Simulation summary

CoAsP in No. 4 by DFT-PBE => lattice constant a 5.753 Å, lattice constant b 5.736 Å, lattice constant c 5.816 Å, density 6.304 g/cm³, mean distance to the nearest neighbour 2.273 Å, β of the conventional cell 115.2 °